Within r²SCAN+rVV10 on rev-vdW-DF2 geometries, an ordered monolayer of the phosphonic acid C11H25O3P (R-PO(OH)2 → RPO3H* + ½ H2, R = undecyl) on clean Ru(0001) (coverage 3.17 molecules nm⁻², 1 per surface cell) (remark: this kind of calculation missed its lab check; such changes were mostly too negative) is found to have a work function shift ΔΦ on coating of -2.26 eV.
Within r²SCAN+rVV10, the etch step (*Si)2(*SiH)CH + H(g) → (*Si)2CH2 + *SiH• (H• breaking the C-Si dimer bond, from the C side; C in place of the reacting Si atom) on H-terminated Si(100)-(2×1) (one H per dimer atom) (simulation cell of 1.18 nm²) is found to have a d(C–H) of the new bond in the product of 1.10 Å.
gaseous TiO(OH)2 (name: dihydroxooxotitanium) was studied in CCSD(T)//ωB97X-D3(BJ) (remark: not checked against measurements), where its vertical ionization energy equals 11.84 eV, its AIE equals 10.38 eV, its vertical electron affinity equals 0.84 eV, its adiabatic electron affinity equals 1.14 eV and its VDE (anion) equals 1.33 eV.
Within RPBE on rescaled rev-vdW-DF2 geometries, Al in place of one Ir atom in the top plane of the Ir(111) surface (remark: the same calculation in rev-vdW-DF2 missed its lab check on pure metals) is found to have a substitution energy of Al for Ir relative to bulk Al and bulk Ir of -1.69 eV and an E<sub>segr</sub> from a like site at 4.4 Å depth to this site (negative if exothermic) of -0.37 eV.
the gas-phase dissociation AlEtCl2⁺ → AlCl2⁺ + C2H5 was studied in ωB97M-V//ωB97X-D3(BJ) (remark: not checked against measurements), where its energy of dissociation at 0 K equals 1.62 eV.
the reaction CHOH* → HCO* + H* on Al/Ir-terminated IrAl(110) was studied in harmonic transition-state theory on rev-vdW-DF2 (remark: this method missed its lab check on barriers), where its log10 of the forward rate coefficient in s⁻¹ at 200 °C equals 10.8, its log10 of the forward rate coefficient in s⁻¹ at 300 °C equals 11.2, its log10 of the forward rate coefficient in s⁻¹ at 400 °C equals 11.5 and its lg(k<sub>rev</sub>/s⁻¹) at 300 °C, site-normalised, unit coverages equals 4.5.
Within HSE06 + transition-state theory with r²SCAN prefactors, an O vacancy in amorphous In-Zn oxide (In:Zn = 1:2) (156-atom sample no. 5) (remark: a learned potential made the glass; not checked against measurements; the highest saddle's energy is only estimated) is found to have a log₁₀(D / cm² s⁻¹) in charge state +2 at 100 °C of -15.6, a log₁₀(D / cm² s⁻¹) in charge state +2 at 200 °C of -12.6, a log₁₀(D / cm² s⁻¹) in charge state +2 at 300 °C of -10.7 and a log₁₀(D / cm² s⁻¹) in charge state +2 at 400 °C of -9.3.
The reaction Hf* + 4 F* + 3 Al(CH3)3(g) → Hf vacancy + HfF(CH3)3(g) + 3 AlF(CH3)2(g) at a top Hf atom (originally bonded to 6 F) on HfOF<sub>2</sub> (amorphous) (surface area of 1.39 nm² per cell) was studied in HSE06-D3(BJ)//r²SCAN+rVV10 (remark: r2SCAN+rVV10 missed its lab check on which materials etch; one site of one small amorphous model), where its ΔE<sub>overall</sub> per atom removed equals 3.28 eV.
Within r2SCAN meta-GGA, a defect pair of Be substituting for Ga and a H interstitial in GaN (charge 0, C3v symmetry, local vibrational mode: the 5th highest of 5, 2-fold degenerate, in a phonon gap) is found to have a proportion of the vibrational mode's kinetic energy localised on the beryllium of the defect of 0.25, a KE(N)/KE(mode) for N at 1.70 Å from defect Be (higher ratio of 2 such atoms) of 0.15, a fraction of the mode's kinetic energy on one N atom 1.71 Å from the defect Be atom of 0.15, a KE(N)/KE(mode) for N at 1.70 Å from defect Be (lower ratio of 2 such atoms) of 0.15 and a proportion of the vibrational mode's kinetic energy localised on the hydrogen of the defect of 0.05.
Gd-substituted polar orthorhombic ZrO<sub>2</sub> with Gd on 12.5% of cation sites and 3.12% of the O sites vacant to compensate it (biaxially strained (0%) (001) film, one Zr<sub>28</sub>Gd<sub>4</sub>O<sub>62</sub> special quasi-random supercell, monodomain state, direction 1 the long axis and direction 3 the polar axis, with P measured from fluorite) was studied in DFT-LDA (remark: not checked against measurements; a more distorted form of the stress-free polar phase is lower), where its effective piezoelectric coefficient d<sub>33</sub>,f of a clamped film along the film normal equals -2.06 pm/V.
the reaction [Co(H<sub>2</sub>O)<sub>6</sub>]²⁺ + C<sub>4</sub>H<sub>4</sub>O<sub>6</sub>²⁻ ⇌ [Co(C<sub>4</sub>H<sub>4</sub>O<sub>6</sub>)(H<sub>2</sub>O)<sub>3</sub>] + 3 H<sub>2</sub>O in aqueous solution (ligand, in any protonation state: L-tartrate) was studied in PBE0-D3(BJ)/SMD//B3LYP-D4 with no outer waters (remark: the same calculation in ωB97M-V/SMD missed its lab check; the method's mean absolute error on like measurements is 8.8 log units), where its log stability constant (log₁₀ K) at 25 °C equals 10.3.
V_O with added H near the a-SiO<sub>2</sub>/a-InGaZnO<sub>4</sub> interface (model 2) (distance from interface 2 into the amorphous InGaZnO<sub>4</sub>: 0.5 Å) was studied in HISS (remark: one site in one model; not checked against measurements), where its H binding energy at fixed charge state q = +1 (free-atom reference, positive = bound) equals 4.22 eV.
Cleavage along the (110) plane of orthorhombic TiSi<sub>2</sub> (Fddd, No. 70) (C54, lattice parameters b < a < c, cleaved between adjacent Si planes spaced 0.72 Å apart) was studied in r2SCAN meta-GGA (remark: r2SCAN probably overstates the clean faces' magnetism), where its unrelaxed E<sub>sep</sub> (opening δ = 0.15 Å) equals 0.119 J m⁻², its unrelaxed E<sub>sep</sub> (opening δ = 0.3 Å) equals 0.412 J m⁻², its unrelaxed E<sub>sep</sub> (opening δ = 0.45 Å) equals 0.809 J m⁻², its unrelaxed E<sub>sep</sub> (opening δ = 0.6 Å) equals 1.257 J m⁻², its unrelaxed E<sub>sep</sub> (opening δ = 0.68 Å) equals 1.504 J m⁻² and its unrelaxed E<sub>sep</sub> (opening δ = 0.8 Å) equals 1.873 J m⁻².
Within r²SCAN+rVV10 on rescaled r²SCAN geometries, S trapped at a vacancy of Cu in CuAl2 (I4/mcm) (remark: not checked against measurements) is found to have a log10 of the vacancy-to-host-atom ratio at which half of the sulfur is trapped at 100 °C of -9.4, a log10 of the vacancy-to-host-atom ratio at which half of the sulfur is trapped at 400 °C of -6.0 and a log10 of the vacancy-to-host-atom ratio at which half of the sulfur is trapped at 800 °C of -4.4.
Ru substituting for Hf in m-HfO<sub>2</sub> (most stable configuration of each charge state) was studied in DD-r²SCAN (remark: the supercell may bias an open shell's anisotropy; not checked against measurements), where its slope of the defect formation energy versus biaxial strain in the (001) plane (tensile positive) for charge state 0 equals 107 meV/% and its strain derivative of the defect formation energy under uniaxial tension along [100], charge state 0 equals 11 meV/%.
An In atom (neighbours O at 2.05, 2.13, 2.14, 2.17 and 2.41 Å; nearest metal Ga at 3.05 Å; 3.35 Å from the defect) at interstitial H (charge 0; as H on metal; nearest metals Zn at 1.8 Å, Ga at 2.7 Å, Zn at 2.8 Å, Ga at 3.1 Å and Ga at 3.2 Å) in a-InGaZnO<sub>4</sub> cooled at a rate of 3 × 10¹² K/s was studied in r2SCAN meta-GGA (remark: a learned potential made the glass; this form is never the stable one in HSE06), where its local s spin magnetization inside the PAW sphere equals -0.001 electrons, its p-electron spin moment of the atom within its PAW sphere equals -0.001 electrons and its n<sub>d</sub>↑ − n<sub>d</sub>↓ in the atom's PAW sphere equals 0.000 electrons.
The reaction butanal → butanal* (bound by its C and its O) on amorphous TiO<sub>2</sub> surface bearing 4.1 OH groups per nm² (1.46 nm² supercell, gas pressure 10 Pa) was studied in transition-state theory on r²SCAN+rVV10 (remark: this method missed its lab check on sticking probabilities; one patch of a glass that a learned potential made; the product can fall back, so it assumes a further step that takes 1 s; with estimated vibrations), where its log10(net TOF / s⁻¹) at 150 °C, without competing reactions equals -6.0, its log10(net TOF / s⁻¹) at 250 °C, without competing reactions equals -7.4, its log10(net TOF / s⁻¹) at 350 °C, without competing reactions equals -8.5 and its log10(net TOF / s⁻¹) at 450 °C, without competing reactions equals -9.3.
Within r²SCAN+rVV10, the reaction Mo(CO)6 → Mo(CO)5* + CO at a full inhibitor layer of benzenethiol (bound by PhSH + NH2* → C6H5S* + NH3; 3.4 per nm²), less one molecule per cell, on amorphous Si3N4 with 4.3 NH2 and 4.3 NH per nm² (1.16 nm² cell) (remark: an unconfirmed saddle; one patch of a glass that a learned potential made; the slab has a lower form) is found to have an interatomic distance between the reacting molybdenum and nitrogen atoms at the transition state of 2.91 Å and an interatomic distance between the reacting molybdenum and carbon atoms at the transition state of 2.76 Å.
Within r²SCAN+rVV10 on rescaled PBEsol geometries, the step along [001] on the (110) surface of Ag (Fm-3m) (unreconstructed, one layer high, from the vicinal (650) surface with terraces 15.8 Å wide) (remark: this method missed its lab check; not converged with the slab's thickness or the k-mesh) is found to have a step energy per repeat unit along the edge of 126 meV and a step formation energy β per unit length of 30.8 meV/Å.
CaNi4Sn2 (I4/mcm) (r2SCAN structure) was studied in HSE06 + Boltzmann transport with a constant mean free path (remark: the same calculation in r2SCAN missed its lab check; so anisotropic that a polycrystal's value can lie far from the mean), where its weak-field ordinary Hall coefficient at 295 K with the magnetic field along the a axis equals -1.91 ×10⁻¹⁰ m³/C, its ordinary part of the weak-field Hall coefficient at 295 K for H//c (R<sub>H</sub> < 0 if electron-like) equals -3.96 ×10⁻¹⁰ m³/C and its 295 K ordinary Hall coeff. (low field, avg. over directions, − for electrons, + for holes) equals -2.59 ×10⁻¹⁰ m³/C.
GaN constrained to the flat-layered hexagonal structure and containing 12.5% Ca on a cation basis plus compensating V_N on 4.17% of the N sublattice (stress-free, Ga<sub>42</sub>Ca<sub>6</sub>N<sub>46</sub> SQS supercell, one configuration) was studied in DFT (PBEsol) (remark: not checked against measurements), where its lattice parameter a equals 3.390 Å and its unit-cell parameter c equals 4.675 Å.
zinc-doped Hf<sub>0.5</sub>Zr<sub>0.5</sub>O<sub>2</sub>, monoclinic P21/c polymorph, 3.12% cation-site substitution, 1.56% of O sites vacant as compensation (coherent with the (001) plane of the polar phase at 0% biaxial strain, in its own most stable orientation, one SQS supercell (Zr<sub>16</sub>Hf<sub>15</sub>ZnO<sub>63</sub>)) was studied in DFT (PBEsol) (remark: not checked against measurements), where its ε<sub>r</sub>^S (static, mean) equals 19.3, its clamped out-of-plane static dielectric constant with the long axis normal to the film and the 2-fold axis in-plane equals 16.3, its ε<sub>∞</sub> (mean) equals 5.11, its ε<sub>min</sub>^S (static, smallest principal value) equals 16.0, its intermediate principal value of the clamped static dielectric tensor equals 20.8 and its largest principal static dielectric constant at fixed strain equals 21.2.
Within PBE0-D3(BJ)/SMD//B3LYP-D4, the aqueous cleavage of the Si-O bond of Si(OSiH3)(OH)F-OSiH3 (a cluster model of SiO2) by OH⁻ (3 further explicit waters, etchant at 1 mol/L, associative path) (remark: this method missed its lab check; the change with temperature is unreliable) is found to have a log10 of the Eyring rate constant per bond (s⁻¹) at 80 °C and 1 M etchant of 3.2.
Within r2SCAN meta-GGA, the coherent twin boundary with (111) as the twin plane in cubic ZnS (F-43m, No. 216) (rotational twin, 3% compressive strain normal to the plane, including the work against the corresponding constant stress) (remark: not checked against measurements) is found to have a fault energy per unit area of 10.6 mJ/m².